Calculated properties

r2SCAN predicts that CsNiS3Ta (No. 11) has an absolute value of eQV_zz/h at the nickel nucleus of 9.08 MHz, a highest NQR transition frequency for Ni of 4.74 MHz, a Vzz(Ta) of -14.4 ×10²¹ V/m², a ηQ(Ta) of 0.46, an absolute value of eQV_zz/h at the tantalum nucleus of 1106 MHz and a highest NQR transition frequency for Ta of 232 MHz.

r2SCAN gives CuLiMgS2 (No. 49) an absolute value of eQV_zz/h at the copper nucleus of 67.1 MHz, a highest NQR transition frequency for Cu of 33.9 MHz, a Vzz(Mg) of 0.63 ×10²¹ V/m², a ηQ(Mg) of 0.93, an absolute value of eQV_zz/h at the magnesium nucleus of 3.03 MHz and a highest NQR transition frequency for Mg of 0.810 MHz.

r2SCAN predicts that Hf5PdSb3 (No. 193) has an absolute value of eQV_zz/h at the antimony nucleus of 23.5 MHz and a highest NQR transition frequency for Sb of 6.78 MHz.

r2SCAN predicts that HfSc6Zr2 (No. 12) has an absolute value of eQV_zz/h at the zirconium nucleus of 22.8 MHz and a highest NQR transition frequency for Zr of 6.82 MHz.

r2SCAN gives GaTa (No. 63) an absolute value of eQV_zz/h at the gallium nucleus of 1.62 MHz and a highest NQR transition frequency for Ga of 0.904 MHz.

r2SCAN gives Pd2ScSr (No. 123) an absolute value of eQV_zz/h at the scandium nucleus of 10.2 MHz, a highest NQR transition frequency for Sc of 2.19 MHz, a Vzz(Pd) of -2.20 ×10²¹ V/m², a ηQ(Pd) of 0.00, an absolute value of eQV_zz/h at the palladium nucleus of 35.0 MHz and a highest NQR transition frequency for Pd of 10.5 MHz.

r2SCAN+U gives CaCrO3 (No. 62) an absolute value of eQV_zz/h at the chromium nucleus of 23.0 MHz and a highest NQR transition frequency for Cr of 11.9 MHz.

r2SCAN predicts that Al3CoHf2 (No. 194) has an absolute value of eQV_zz/h at the cobalt nucleus of 27.1 MHz, a highest NQR transition frequency for Co of 5.80 MHz, a Vzz(Al) of -1.38 ×10²¹ V/m², a ηQ(Al) of 0.35, an absolute value of eQV_zz/h at the aluminum nucleus of 4.90 MHz and a highest NQR transition frequency for Al of 1.44 MHz.

r2SCAN+rVV10 predicts that MnSeTeZn (No. 160) has an absolute value of eQV_zz/h at the manganese nucleus of 7.97 MHz, a highest NQR transition frequency for Mn of 2.37 MHz, a Vzz(Te) of -4.74 ×10²¹ V/m², a ηQ(Te) of 0.17, a Vzz(Se) of 3.77 ×10²¹ V/m² and a ηQ(Se) of 0.08.

r2SCAN gives AuCuZn4 (No. 12) an absolute value of eQV_zz/h at the zinc nucleus of 12.1 MHz and a highest NQR transition frequency for Zn of 3.61 MHz.

r2SCAN gives GdOSbZn (No. 129) an absolute value of eQV_zz/h at the zinc nucleus of 2.51 MHz, a highest NQR transition frequency for Zn of 0.752 MHz, a Vzz(Sb) of 6.66 ×10²¹ V/m², a ηQ(Sb) of 0.00, an absolute value of eQV_zz/h at the antimony nucleus of 87.4 MHz and a highest NQR transition frequency for Sb of 26.2 MHz.

r2SCAN+rVV10 predicts that BiGaV2S6 (P21/m) has an absolute value of eQV_zz/h at the gallium nucleus of 15.3 MHz and a highest NQR transition frequency for Ga of 8.81 MHz.

r2SCAN+rVV10 gives Cr2Na2Te6V (No. 12) an absolute value of eQV_zz/h at the chromium nucleus of 2.59 MHz, a highest NQR transition frequency for Cr of 1.32 MHz, a Vzz(V) of -6.70 ×10²¹ V/m², a ηQ(V) of 0.37, an absolute value of eQV_zz/h at the vanadium nucleus of 8.42 MHz and a highest NQR transition frequency for V of 1.78 MHz.

r2SCAN gives CoRu3 (No. 194) an absolute value of eQV_zz/h at the ruthenium nucleus of 5.72 MHz and a highest NQR transition frequency for Ru of 1.53 MHz.

r2SCAN predicts that La2MoN5Ta (No. 4) has an absolute value of eQV_zz/h at the molybdenum nucleus of 4.56 MHz and a highest NQR transition frequency for Mo of 1.28 MHz.

r2SCAN gives Ca3CuGa3Ge2 (No. 189) an absolute value of eQV_zz/h at the copper nucleus of 2.43 MHz, a highest NQR transition frequency for Cu of 1.22 MHz, a Vzz(Ga) of -4.94 ×10²¹ V/m², a ηQ(Ga) of 0.01, an absolute value of eQV_zz/h at the gallium nucleus of 20.4 MHz and a highest NQR transition frequency for Ga of 10.2 MHz.

r2SCAN+rVV10 gives Ga2Rb2Sb2Se (No. 12) an absolute value of eQV_zz/h at the gallium nucleus of 20.3 MHz, a highest NQR transition frequency for Ga of 10.3 MHz, a Vzz(Sb) of -10.3 ×10²¹ V/m², a ηQ(Sb) of 0.47, an absolute value of eQV_zz/h at the antimony nucleus of 135 MHz and a highest NQR transition frequency for Sb of 39.0 MHz.

r2SCAN+rVV10 gives C19H13Cl2NO2S (No. 2) an absolute value of eQV_zz/h at the sulfur nucleus of 40.0 MHz and a highest NQR transition frequency for S of 21.8 MHz.

r2SCAN+U gives CaCl6KPu (No. 163) an absolute value of eQV_zz/h at the calcium nucleus of 0.503 MHz, a highest NQR transition frequency for Ca of 0.107 MHz, a Vzz(Cl) of -3.61 ×10²¹ V/m², a ηQ(Cl) of 0.70, an absolute value of eQV_zz/h at the chlorine nucleus of 7.13 MHz and a highest NQR transition frequency for Cl of 3.84 MHz.

r2SCAN predicts that Ge3La2Rh4Sb (No. 115) has an absolute value of eQV_zz/h at the antimony nucleus of 220 MHz and a highest NQR transition frequency for Sb of 66.1 MHz.

r2SCAN+rVV10 predicts that GaInS2Te2Zn (No. 1) has an absolute value of eQV_zz/h at the indium nucleus of 29.9 MHz, a highest NQR transition frequency for In of 4.96 MHz, a Vzz(Ga) of -1.32 ×10²¹ V/m², a ηQ(Ga) of 0.59, an absolute value of eQV_zz/h at the gallium nucleus of 5.48 MHz and a highest NQR transition frequency for Ga of 2.89 MHz.

r2SCAN predicts that VPd2Au5 (Pbam) has an absolute value of eQV_zz/h at the palladium nucleus of 37.5 MHz and a highest NQR transition frequency for Pd of 11.2 MHz.

r2SCAN+rVV10 predicts that Ca3MgBr6Cl2 (C2/m) has an absolute value of eQV_zz/h at the chlorine nucleus of 9.28 MHz and a highest NQR transition frequency for Cl of 5.03 MHz.

r2SCAN predicts that GaNbTa2 (No. 123) has an absolute value of eQV_zz/h at the niobium nucleus of 41.5 MHz, a highest NQR transition frequency for Nb of 6.92 MHz, a Vzz(Ga) of -2.71 ×10²¹ V/m², a ηQ(Ga) of 0.00, an absolute value of eQV_zz/h at the gallium nucleus of 11.2 MHz and a highest NQR transition frequency for Ga of 5.61 MHz.

r2SCAN gives MgPdZnIn (Pmmm) an absolute value of eQV_zz/h at the palladium nucleus of 31.7 MHz, a highest NQR transition frequency for Pd of 9.48 MHz, a Vzz(Zn) of 1.11 ×10²¹ V/m², a ηQ(Zn) of 0.73, an absolute value of eQV_zz/h at the zinc nucleus of 3.27 MHz and a highest NQR transition frequency for Zn of 0.906 MHz.

r2SCAN+U+rVV10 predicts that Br2Cl2MnNa2 (No. 65) has an absolute value of eQV_zz/h at the manganese nucleus of 4.40 MHz, a highest NQR transition frequency for Mn of 1.24 MHz, a Vzz(Br) of -6.57 ×10²¹ V/m², a ηQ(Br) of 0.48, an absolute value of eQV_zz/h at the bromine nucleus of 49.1 MHz and a highest NQR transition frequency for Br of 25.4 MHz.

r2SCAN gives Cr2MnNSn (No. 123) an absolute value of eQV_zz/h at the nitrogen nucleus of 0.406 MHz and a highest NQR transition frequency for N of 0.380 MHz.

r2SCAN predicts that Zr4TaIn3 (I4/mmm) has an absolute value of eQV_zz/h at the tantalum nucleus of 862 MHz and a highest NQR transition frequency for Ta of 185 MHz.

r2SCAN+rVV10 gives BaCl6NaY (No. 163) an absolute value of eQV_zz/h at the chlorine nucleus of 7.46 MHz and a highest NQR transition frequency for Cl of 3.98 MHz.

r2SCAN gives cubic calcium sulfoaluminate an absolute value of eQV_zz/h at the aluminum nucleus of 5.72 MHz, a highest NQR transition frequency for Al of 1.72 MHz and a Vzz(S) of 0.00 ×10²¹ V/m².

r2SCAN predicts that KLi2O4V (No. 121) has an absolute value of eQV_zz/h at the lithium nucleus of 0.239 MHz, a highest NQR transition frequency for Li of 0.120 MHz, a Vzz(V) of -2.43 ×10²¹ V/m², a ηQ(V) of 0.00, an absolute value of eQV_zz/h at the vanadium nucleus of 3.06 MHz and a highest NQR transition frequency for V of 0.656 MHz.

r2SCAN+U predicts that Cu2MnO7Sr2Y (No. 46) has an absolute value of eQV_zz/h at the manganese nucleus of 38.7 MHz and a highest NQR transition frequency for Mn of 11.1 MHz.